compound; symmetry; system; method; remark; result
amorphous In-Ga-Zn-O (In:Ga:Zn = 3:2:1); -; "O atom (bonded to 1 In and 2 Ga; 3.71 Å from the defect) at interstitial H (charge -1; as H on metal; nearest metals Zn at 1.7 Å, In at 1.8 Å, In at 2.6 Å, In at 3.3 Å and Ga at 3.7 Å)"; r²SCAN; "not checked against measurements; a learned potential made the glass; usually not the lowest form at this charge; without the cell's charged background, about 0.2 eV higher per unit of positive charge; with the core hole its sign may differ"; "initial-state O 1s binding-energy shift (relative to its element's mean in the defect-free film) -0.58 eV; initial-state O 1s binding-energy shift (relative to the same atom without the defect) -0.76 eV"
amorphous In-Ga-Zn oxide (In:Ga:Zn = 3:1:1); -; "O atom (bonded to 1 In, 1 Ga and 2 Zn; to 2 In, 1 Ga and 2 Zn without the defect; 2.73 Å from the defect) at interstitial H (charge -1; as H on metal; nearest metals Zn at 1.7 Å, In at 1.8 Å, Zn at 2.8 Å, Ga at 3.1 Å and In at 3.2 Å)"; r²SCAN; "not checked against measurements; a learned potential made the glass; usually not the lowest form at this charge; without the cell's charged background, about 0.2 eV higher per unit of positive charge; with the core hole its sign may differ"; "initial-state O 1s binding-energy shift (relative to its element's mean in the defect-free film) -0.14 eV; initial-state O 1s binding-energy shift (relative to the same atom without the defect) 0.06 eV"
O vacancy close to the o-HfO2(100)/a-SiO2 heterointerface; -; layer: amorphous SiO2, distance from interface 1: 1.9 Å, bonded atoms: 2 Si; TASK; "one site in one model; one charge is only metastable; the same calculation in HSE06 missed its lab check"; transition level above valence band of orthorhombic HfO2 (+1/0) -0.02 eV
monoclinic HfO2(001) hydroxylated to 7.6 bridged OH groups/nm²; -; "N atom (in C11H24HfN3; bonded to 2 C and Hf, and to Hf of the surface) of reacted HfCp(NMe2)3 (turned into C11H24HfN3 (with H from the slab, on Hf and O)), adsorption density 0.95 nm⁻²"; r²SCAN ΔSCF on r²SCAN+rVV10 geometries; "not checked against measurements; other products may be lower"; "core-level N 1s binding-energy shift (relative to N bonded to 2 C and Hf in gaseous HfCp(NMe2)3, a mean over 3 such atoms) 0.48 eV; initial-state part of the N 1s shift (relative to N bonded to 2 C and Hf in gaseous HfCp(NMe2)3, a mean over 3 such atoms) 1.62 eV; final-state (screening) part of the N 1s shift (relative to N bonded to 2 C and Hf in gaseous HfCp(NMe2)3, a mean over 3 such atoms) -1.14 eV"
oxygen interstitial close to the amorphous HfO2/amorphous InGaZn4O7 interface; -; 1.0 Å deep in the amorphous InGaZn4O7 measured from interface #2, number of bonds: 2 to O for charge +2 e, 2 to Hf and 1 to Zn for charge -2 e; HSE06; one site in one model; "net spin moment (charge state +1) 1 μB; length of the O atom's shortest bond, to O (charge state +1) 1.307 Å; intrinsic atomic orbital (IAO) charge of the O atom (charge state +1) -0.29 e; largest Hirshfeld spin of one atom, on O (charge state +1) 0.57 μB"
GaAs(110) with every top-layer Ga capped by one OH group and every top-layer As capped by one H; -; recoil ejection of AsH from the surface, AsH launched as a whole with 8.669 eV along the outward normal, its As having 3 bonds to surface Ga and lying 2.08 Å below the outermost atom, 1.35 nm² surface cell, T = 0 K, single trajectory; r²SCAN molecular dynamics; -; "magnetic moment within the AsH's atomic spheres (at 11.8 fs) 0.00 μB; magnetic moment within the AsH's atomic spheres (at 23.8 fs) 0.00 μB; magnetic moment within the AsH's atomic spheres (at 35.8 fs) 0.00 μB; magnetic moment within the AsH's atomic spheres (at 51.66 fs) 0.00 μB; magnetic moment within the AsH's atomic spheres (at 69.79 fs) 0.00 μB; magnetic moment within the AsH's atomic spheres (at 93.94 fs) 0.62 μB"
α-cristobalite SiO2(101) terminated by 4.9 non-geminal single silanol groups per nm²; -; "reaction O-Hf(NEt2)3* + H → O-Hf(NEt2)2* + HNEt2 (ligand's removal by a hydrogen atom; following O-H* + Hf(NEt2)4 → O-Hf(NEt2)3* + HNEt2; the grafted Hf is bonded to one O and one OH of the surface), 1.63 nm² surface cell"; transition-state theory on rev-vdW-DF2//r²SCAN+rVV10; "not checked against measurements; a lower path may exist"; "log10 of the rate of crossing the barrier in s⁻¹ (from the gas at 1 Torr, per free site, 100 °C) 1.4; log10 of the rate of crossing the barrier in s⁻¹ (from the gas at 1 Torr, per free site, 200 °C) 2.3; log10 of the rate of crossing the barrier in s⁻¹ (from the gas at 1 Torr, per free site, 300 °C) 2.8; log10 of the rate of crossing the barrier in s⁻¹ (from the gas at 1 Torr, per free site, 400 °C) 3.1; log10 of the rate constant of crossing the barrier in s⁻¹ (from the start of the path, 100 °C) 6.0"
SiH3Cl(ads) → SiH2Cl(ads) + H(ads) on MoSi2(112) (tetragonal, Si termination, I precoverage 5.6 nm⁻²); -; surface cell area 1.24 nm²; rev-vdW-DF2; "the surface itself rearranges; the layer rearranges into a higher form than its reference, and a lower one may exist; the search may have missed a lower arrangement of the layer"; "Si-H distance in the transition state (breaking bond) 1.95 Å; magnitude of the transition state's imaginary frequency (rigid slab) 713 cm-1; net Bader charge on the adsorbate in the transition state -0.40 e; zero-point correction to the forward barrier -0.07 eV"
HfH(cyclo[CCHCHCHCH])(NH) adsorbed on Hf/N-terminated HfN(100); -; -; optB88-vdW//rev-vdW-DF2; the same calculation in rev-vdW-DF2 missed its lab check; formation energy (against Hf(s), CH4(g), NH3(g) and H2(g)) 1.69 eV
N2 interstitial in amorphous Ga-Zn oxide with a cation ratio of Ga:Zn = 5:1; -; n-type limit with EF at the CBM, vs. N2 gas; HSE06; "a learned potential made the glass; not checked against measurements; without dispersion"; standard deviation over sites beside voids of the formation energy (charge 0) 0.35 eV
wurtzite ZnS with Ca on 25% of the cation sites; -; stress-free, one quasi-random Zn36Ca12S48 cell, single domain; r²SCAN+rVV10; not checked against measurements; piezoelectric constant d33,f of a clamped film (along c) 8.73 pm/V
F adsorbed on clean Ru(10-10), coverage 8.7 nm⁻²; -; removal of one surface atom as Ru(g), 0.92 nm² surface cell; RPBE//r²SCAN+rVV10; "not checked against measurements; an upper bound; its electronic state is in doubt; r2SCAN+rVV10's magnetism here may be an artefact"; removal energy (at the easiest site found, with any ligands taken from the surface) 6.29 eV
bixbyite Y2O3; -; Si substitutional on Y neighboring a Ge substitutional on Y, charge +1, spin 1/2, on the Y site with 6 O at a mean 2.28 Å and the Y site with 6 O at a mean 2.28 Å, about C1 symmetry, nucleus: Ge with 3 O at 1.82 to 1.89 Å, part of the defect and with the most spin; HSE06; this charge is never the stable one; "net spin on the atom (in its Voronoi cell) 0.499 electrons; net s spin on the atom (in its PAW sphere) 0.218 electrons; net p spin on the atom (in its PAW sphere) 0.142 electrons; net d spin on the atom (in its PAW sphere) 0.005 electrons"
one C atom on free-standing graphene with a divacancy whose 4 rim atoms are replaced by N; -; -; HSE06-D3(BJ) on r²SCAN+rVV10 geometries; barely checked against measurements; "binding energy (at its deepest site, against the free atom, positive if bound) 5.33 eV; energy relative to an adatom on the pristine sheet (at its deepest site) -4.37 eV"
cubic Si; Fd-3m; Be interstitial at the 90° Shockley partial dislocation, Burgers vector 1/6⟨112⟩, line along ⟨110⟩, glide plane (111), core structure: glide set, with the single-period reconstruction, one defect per 15.4 Å of line; r²SCAN; "this method missed its lab check; the clean core has a lower form, which was corrected for"; "binding energy to the dislocation (positive if they attract, Fermi level 0.08 eV above the valence band) 0.67 eV; binding energy to the dislocation (positive if they attract, Fermi level 0.59 eV above the valence band) 1.18 eV"
amorphous In-Ga-Zn-O (In:Ga:Zn = 1:2:1); -; "Zn atom (bonded to 5 O; 2.81 Å from the defect) at interstitial H (charge -1; as a hydroxyl; nearest metals Ga at 2.3 Å, Ga at 2.3 Å, Zn at 2.8 Å, Zn at 3.0 Å and In at 3.0 Å)"; r²SCAN; "not checked against measurements; a learned potential made the glass; metals trap two of the electrons, and in HSE06 such forms are almost never as stable as charge +1; includes a lasting rearrangement of the glass; without the cell's charged background, about 0.2 eV higher per unit of positive charge; with the core hole its sign may differ"; "initial-state Zn 1s binding-energy shift (relative to its element's mean in the defect-free film) 0.14 eV; initial-state Zn 1s binding-energy shift (relative to the same atom without the defect) 0.27 eV"
GaN; -; H in an interstitial position neighboring a S substitutional on N, total spin moment of 1 μB in the +1 charge state and 0 μB in the 0 charge state, with a metastable structure in the +1 charge state; r²SCAN; "one charge is never the lowest (negative U); the pair isn't bound at some charges; from an extrapolated curve; such barriers missed their lab check, and real ones can be far lower"; classical capture barrier from the configuration-coordinate curves (hole capture at charge 0) 0.01 eV
gas-phase dissociation WCl5(NMe3)⁻ → WCl5⁻ + NMe3; -; -; ωB97M-V//ωB97X-D3(BJ); not checked against measurements; dissociation energy at 0 K 0.95 eV
monoclinic YAl3N4; Cm; Pt substitutional on Y, ordered structure, atoms exchanged with the bulk elements; r²SCAN with HSE06 band edges; not checked against measurements; "formation energy with Fermi level in mid gap 5.41 eV; most stable charge with Fermi level in mid gap 0.00 e"
cubic ordered Ga0.875Al0.125As; F-43m; Ca substitutional on Al, ordered alloy, at the chemical-potential limit that minimizes the defect formation energy, μ_Ca = -2.56 eV and μ_Al = -1.21 eV referenced to the elements; r²SCAN with HSE06 band edges; not checked against measurements; "formation energy with Fermi level at valence band top (charge +1) 2.69 eV; formation energy with Fermi level at valence band top (charge 0) 2.66 eV; formation energy with Fermi level at valence band top (charge -1) 2.83 eV; formation energy with Fermi level in mid gap 2.09 eV"
surface reaction SiH2Cl2* → SiHCl2* + H* over CoSi(100) (Co/Si termination) at an iPr-amd coverage of 1.3 per nm²; -; 1.56 nm² cell, iPr-amd: N,N'-diisopropylacetamidinate; harmonic transition-state theory on optB88-vdW//rev-vdW-DF2; "the same calculation in rev-vdW-DF2 missed its lab check on clean surfaces' barriers; it may split as it lands"; "log10 of the forward rate constant in s⁻¹ (200 °C) 10.8; log10 of the forward rate constant in s⁻¹ (300 °C) 11.3; log10 of the forward rate constant in s⁻¹ (400 °C) 11.6"
gas-phase dissociation PtMe2(PMe3) → PtMe(PMe3) + CH3; -; -; B2GP-PLYP-D3(BJ)//ωB97X-D3(BJ); not checked against measurements; bond dissociation energy at 0 K 2.57 eV
the gas-phase dissociation BCl2(OtBu) → BCl(OtBu) + Cl; -; -; CCSD(T)//ωB97X-D3(BJ); not checked against measurements; bond dissociation energy at 0 K 5.04 eV
[Zn(C2H7O7P2)(H2O)4]⁺(aq) = [Zn(C2H6O7P2)(H2O)4](aq) + H⁺(aq); -; ligand, in any protonation state: 1-hydroxyethane-1,1-diphosphonate; LC-ωPBE-D3(BJ)/SMD//B3LYP-D4 with no outer waters and a literature proton hydration energy; "the same calculation in ωB97M-V/SMD missed its lab check; the method's mean absolute error on like measurements is 4.1 log units"; pKa at 25 °C -1.8
vacuum-separated ZrO2 (001) slab containing 6 cation planes and constructed from the non-centrosymmetric orthorhombic structure (space group Pca2_1); -; polar c axis, 1×2 cell, 2 OH⁻ on the P+ face and 2 H⁺ on the P− face, 2 Dy_Zr + 1 V_O per 53 Å² cell, Dy in the outermost cation layer of the P+ face; one-shot HSE06 on r²SCAN+rVV10 orbitals and geometries; "the same calculation in r2SCAN+rVV10 missed its lab check; includes a lasting rearrangement of the host; the doped film is only metastable with the dopants in the middle; includes a rearrangement of a face with the dopants in the middle"; segregation energy from the film's middle (negative if favorable) -0.077 eV per Dy
zinc-blende SiGe; F-43m; Hg on Si's site, an ordered alloy, charge +1, spin 3/2, about Td symmetry, nucleus: Si with 4 Ge at 2.40 Å, 6.8 Å from the atom with the most spin, mean of 12 alike, the higher in isotropic coupling's size of 2 such; PBEsol on HSE06 geometries; "the ground state is unsure; probably depends on the cell's size; sensitive to the k-mesh"; net spin on the atom (in its Voronoi cell) 0.005 electrons
aqueous-phase scission of the gallium–nitrogen bond in Ga(OH)2(H2O)-NHGa(OH)2(H2O) (a molecular model for GaN) by HBr; -; with 3 extra waters treated explicitly, 1 mol L⁻¹ preassembled etchant, metal first coordinates the incoming group; LC-ωPBE-D3(BJ)/SMD//B3LYP-D4; "this method missed its lab check; includes the metal's uptake of water; the metal may hold too few waters; forms with a further bridge, which can be much lower, were left out"; Gibbs energy of the first transition state relative to the separated reactants (Ga-Br forms, 25 °C) -23.0 kJ/mol
ligand-exchange pathway from WOF4 + SiH2I2 to WOF3I + SiH2FI in the gas phase; -; -; transition-state theory with Eckart tunneling on ωB97M-V//ωB97X-D3(BJ); not checked against measurements; "log10 of the reaction probability per collision (100 °C, high-pressure limit) -12.7; log10 of the reaction probability per collision (200 °C, high-pressure limit) -11.2; log10 of the reaction probability per collision (300 °C, high-pressure limit) -10.1; log10 of the reaction probability per collision (400 °C, high-pressure limit) -9.4"
bare monoclinic ZrO2(-111); -; C atom (bonded to 3 H and Al, and to Zr of the surface) of intact adsorbed AlMe2Cl, coverage 0.75 per nm²; PBEsol ΔSCF on r²SCAN+rVV10 geometries; its lab check passed, but had no case like this; core-level C 1s binding energy (from the vacuum level of the adsorbate-free surface, calibrated to one measured line) 288.65 eV
the reaction RuHCl3* → RuCl3* + H* on Al/Ru-terminated RuAl(110); -; -; harmonic transition-state theory on RPBE//rev-vdW-DF2; -; "log10 of the forward rate constant in s⁻¹ (200 °C) 8.0; log10 of the forward rate constant in s⁻¹ (300 °C) 8.9; log10 of the forward rate constant in s⁻¹ (400 °C) 9.5; log10 of the backward rate constant in s⁻¹ (300 °C, per site at unit coverages) 10.8"
reaction AlH(CH3)2* → Al(CH3)2* + H* on Al-terminated γ-TiAl(110) precovered with 7.3 I per nm²; -; surface cell area 1.37 nm²; RPBE//rev-vdW-DF2; "the surface itself rearranges; the layer rearranges into a lower form than its reference; an adsorbed state may be short-lived; the layer has a lower arrangement that the search missed; counts from the reactant's rearranged layer; the search may have missed a lower arrangement of the layer; may include a further rebuilding of the surface; the barrier may be too low, as DFT didn't follow the whole path"; "activation barrier from the adsorbed reactant 0.33 eV; reverse activation barrier from the separately adsorbed products 1.23 eV"
amorphous In-Ga-Zn-O (In:Ga:Zn = 2:1:2); -; "O atom (bonded to 2 Ga and 1 Zn; 2.79 Å from the defect) at an O vacancy with one H 3.2 Å away (charge -1; as H on metal; the missing O was bonded to 1 In, 1 Ga and 2 Zn; the metals nearest to the vacant site are Ga at 1.5 Å, In at 1.9 Å, Zn at 2.2 Å, In at 3.0 Å and In at 3.6 Å)"; r²SCAN; "not checked against measurements; a learned potential made the glass; metals trap two of the electrons, and in HSE06 such forms are almost never as stable as charge +1; without the cell's charged background, about 0.2 eV higher per unit of positive charge; with the core hole its sign may differ"; "initial-state O 1s binding-energy shift (relative to its element's mean in the defect-free film) 0.17 eV; initial-state O 1s binding-energy shift (relative to the same atom without the defect) -0.07 eV"